Task: estimate the vdW-DF-cx result for WNi4Al [F-43m].
Answer: density of states within about 0.2 eV of the Fermi level 1.107 states/eV per atom and spin polarisation near the Fermi level -1.31 %

Task: estimate the r²SCAN result for HfNb3Si2Ge2 [Pm].
Answer: density of states within about 0.2 eV of the Fermi level 0.516 states/eV per atom

Q: What does HSE give for Pt3Au2Ga2 [R-3m]?
A: The density of states within about 0.2 eV of the Fermi level is 0.359 states/eV per atom, the shear modulus (Hill average) is 29.83 GPa, the Young's modulus (Hill average) is 84.17 GPa, the Poisson's ratio (Hill average) is 0.411, the longitudinal speed of sound in a polycrystal is 3.500 km/s and the transverse speed of sound in a polycrystal is 1.363 km/s.

Q: What does vdW-DF-cx give for Li2PtIn [F-43m]?
A: The density of states within about 0.2 eV of the Fermi level is 0.358 states/eV per atom, the mean Fermi velocity is 8.728 10⁵ m/s, the shear modulus (Hill average) is 25.11 GPa, the Young's modulus (Hill average) is 68.09 GPa, the elastic constant C11 is 90.30 GPa and the elastic constant C12 is 72.83 GPa.

Q: What does LDA give for Ga2GeN [P63/mmc] (at 6 GPa)?
A: The density of states within about 0.2 eV of the Fermi level is 0.336 states/eV per atom.

Q: What does r²SCAN give for TaNbRuCo3 [R3m] ((11-20) in-plane biaxial strain of +1.6%)?
A: The density of states within about 0.2 eV of the Fermi level is 0.934 states/eV per atom, the spin polarisation near the Fermi level is -3.73 % and the largest spin moment on one atom is 1.562 μB.

Q: What does SOGGA give for RhNi4Al5 [P3m1] (at a pressure of 2 GPa)?
A: The density of states within about 0.2 eV of the Fermi level is 0.589 states/eV per atom.

Q: What does r²SCAN give for La2Ni4CuSi3 [P-4m2] (-1.5% biaxial (110) strain at constant perpendicular cell length)?
A: The density of states within about 0.2 eV of the Fermi level is 0.625 states/eV per atom, the energy relative to the unstrained cell is 6.340 meV/atom and the mean in-plane stress, positive in tension is -4.380 GPa.

Q: What does r²SCAN give for HfW2CrN2 [P4mm] (in the TiW2CrN2 lattice)?
A: The density of states within about 0.2 eV of the Fermi level is 0.300 states/eV per atom.

Task: estimate the r2SCAN+SOC result for ScGaSi2 [P-3m1].
Answer: density of states within about 0.2 eV of the Fermi level 0.279 states/eV per atom

Q: What does GGA-PBEsol give for W3Pt2 [P6_3/mmc]?
A: The density of states within about 0.2 eV of the Fermi level is 1.184 states/eV per atom.

Task: estimate the r2SCAN+rVV10 result for NiAl3 (nickel trialuminide) [Pmmm].
Answer: density of states within about 0.2 eV of the Fermi level 0.387 states/eV per atom and mean Fermi velocity 7.529 10⁵ m/s